{"compound": "clean β-Ga₂O₃(010)", "system": "reaction Ga* + 3 HCl(g) + DME(g) → Ga vacancy holding 3 H + GaCl3(DME)(g) (DME = 1,2-dimethoxyethane) at a top Ga atom (originally bonded to 3 O), 1.37 nm² cell", "method": "rev-vdW-DF2//r2SCAN+rVV10", "remark": "not checked against measurements; the surface is metastable, as it has a lower form", "energy of the overall reaction per atom removed [eV]": -4.65}
{"compound": "Rh in place of one Co atom 1.9 Å below the Co/Si-terminated CoSi2(110) surface", "method": "rev-vdW-DF2", "Δz of Rh from the topmost clean-surface atoms (positive outward) [Å]": -1.82, "shift of Rh from its lattice site [Å]": 0.10, "closest rhodium–silicon contact distance [Å]": 2.41, "QTAIM charge of Rh [e]": -1.58, "maximum displacement of the host atoms [Å]": 0.22}
{"compound": "Si₃N₄-covered Si(111)", "system": "N atom (bonded to 2 H at 1.03 to 1.04 Å and 2 Si at 1.82 to 1.83 Å; bonded to the added H; 3.0 Å into the amorphous Si3N4 from the interface) at interstitial H (charge +1; 3.3 Å into the amorphous Si3N4 from the interface) in a stack", "method": "PBEsol ΔSCF on HSE06 geometries", "remark": "atoms' shifts narrowly missed their lab check; one small model of the interface", "N 1s BE shift (reference: mean peak position inside the amorphous Si₃N₄, defect absent) [eV]": 2.74, "initial-state contribution to the N 1s core-level shift relative to the mean line position inside defect-free amorphous Si₃N₄ [eV]": 2.32, "final-state relaxation component of the nitrogen 1s photoemission shift from the average line inside the amorphous Si₃N₄ before the defect is introduced [eV]": 0.42}
{"compound": "a rearranged form of hydroxylated tetragonal SrTiO3(001), SrO-ended, with OH that bridge two Sr and lattice OH, after adsorbing 0.8 HF per nm²", "system": "1.21 nm² cell", "method": "r2SCAN+rVV10", "remark": "a rebuilt layer, which a real surface needn't reach", "mean Bader charge of added H bonded to 1 O [e]": 0.64, "mean H-O bond distance for added H coordinated to 1 O [Å]": 1.008}
{"compound": "c-In₂O₃", "system": "Zn_In center, C2-symmetric In site, charge +3, 2 unpaired electrons, no free-carrier scattering, 1e20 defects/cm³", "method": "HSE06 (partly with r2SCAN force constants) + T-matrix and Boltzmann transport", "remark": "the same calculation in r2SCAN missed its lab check on dopants that give free carriers; the defect's scattering is probably a little low; leaves out scattering by the defect's spin or reorientation; rough, as an atom is too loosely held to be harmonic", "mode-averaged phonon-defect scattering rate at ν = 0.5 THz [ns⁻¹]": 0.32, "mode-averaged phonon-defect scattering rate at ν = 1 THz [ns⁻¹]": 7.9, "mode-averaged phonon-defect scattering rate at ν = 1.5 THz [ns⁻¹]": 110, "mode-averaged phonon-defect scattering rate at ν = 2 THz [ns⁻¹]": 64, "mode-averaged phonon-defect scattering rate at ν = 3 THz [ns⁻¹]": 110, "mode-averaged phonon-defect scattering rate at ν = 4 THz [ns⁻¹]": 120}
{"compound": "HfZrO₄", "space_group": "Cmmm, #65", "system": "Re_Zr center", "method": "HSE06", "remark": "spin-orbit coupling matters here, and is left out; less sure for a partly filled d or f shell; the host's gap may be too narrow", "transition level ε(-/0) measured from the VBM [eV]": 4.38, "transition level ε(-/0) measured down from the CBM [eV]": 0.98, "transition level ε(2-/-) measured from the VBM [eV]": 4.93, "transition level ε(2-/-) measured down from the CBM [eV]": 0.43}
{"compound": "fluorinated monoclinic HfO2(-111), with 18.3 F per nm²", "system": "recoil ejection of HfF from the surface, kick 25° from the outward normal at a random open azimuth to the group HfF as a whole, which has 3 Hf-O and 4 Hf-F bonds to the surface and whose Hf lies 1.78 Å below the highest atom, 1.31 nm² cell at 0 K, one trajectory after a recoil of 13.0 eV, the departing fragment being the kicked atoms with any ligands that hung on them, less any that have broken away", "method": "r2SCAN molecular dynamics", "remark": "may be off, as the trajectory didn't conserve energy well", "Δz(t = 18.22 fs) of the outgoing fragment [Å]": 0.57, "Δz(t = 35.48 fs) of the outgoing fragment [Å]": 1.07, "Δz(t = 53.48 fs) of the outgoing fragment [Å]": 1.53, "Δz(t = 74.48 fs) of the outgoing fragment [Å]": 2.01, "Δz(t = 101.36 fs) of the outgoing fragment [Å]": 2.50, "Δz(t = 140.9 fs) of the outgoing fragment [Å]": 3.03}
{"compound": "dmap release from adsorbed SiI₃OCH(CH₂N(CH₃)₂)(CH₃) to give adsorbed dmap and adsorbed SiI₃ on Ni/Si-terminated NiSi(010) (axes b < a < c)", "system": "dmap: 1-dimethylamino-2-propoxide", "method": "r2SCAN+rVV10//rev-vdW-DF2", "remark": "the same calculation in rev-vdW-DF2 missed its lab check; the path may rise further; it probably has a faster way to split; only an estimate, as no saddle converged", "E_TS relative to the gas-phase reactant [eV]": -1.74}
{"compound": "In-Ga-O in the amorphous phase (In:Ga at. ratio 1:2)", "system": "Ga atom (bonded to 5 O; 3.81 Å from the defect) at interstitial H (charge -1; as a hydroxyl; nearest metals Ga at 2.4 Å, Ga at 2.6 Å, In at 2.7 Å, Ga at 2.9 Å and In at 2.9 Å)", "method": "r2SCAN", "remark": "such values missed their lab check; a learned potential made the glass; metals trap two of the electrons, and in HSE06 such forms are almost never as stable as charge +1; includes a lasting rearrangement of the glass", "⁷¹Ga quadrupolar coupling constant C_Q [MHz]": 11.6, "EFG tensor asymmetry": 0.86}
{"compound": "OH-terminated bixbyite Y₂O₃(111) with a bridging OH density of 3.1 nm⁻²", "system": "surface O atom (bonded to 3 Y, and to Zn of the adsorbate; 0.2 Å below the adsorbate-free surface's top heavy atom) beside the adsorbed product of the step O-H* + ZnEt2 → O-ZnEt* + C2H6, coverage 0.52 per nm²", "method": "PBEsol ΔSCF on r2SCAN+rVV10 geometries", "remark": "its lab check passed, but had no case like this; the product may have lower forms", "BE(O 1s) relative to E_vac of the surface prior to adsorption (single-line experimental calibration) [eV]": 533.70, "O 1s core-level shift with respect to the substrate line [eV]": 0.56}
{"compound": "one H trapped in an O vacancy in amorphous SnO₂", "system": "mean over 8 sites with 3 Sn around the site, Fermi level at the conduction band minimum, against ½O2 and ½H2", "method": "HSE06", "remark": "a learned potential made the glass; not checked against measurements; some of its traps are shallow in r2SCAN, and may ionise in a larger cell; at some sites another trap is over 1 eV lower", "E_form, charge state -1 [eV]": 4.57}
{"compound": "reaction MeCpH* → (MeCp)* + H* on the Rh(100) surface", "system": "MeCpH: 1-methylcyclopentadiene", "method": "r2SCAN+rVV10//rev-vdW-DF2", "remark": "not checked against measurements", "ΔE_r (each adsorbed species calculated separately) [eV]": -0.82}